Simulation summary

When DyB2C2 (space group #127) is calculated with r²SCAN, the N_C,p(EF) is 0.026 per eV per atom of any kind.

When TaScC2 (space group #194) is calculated with r²SCAN, the N_C,p(EF) is 0.062 per eV per atom of any kind.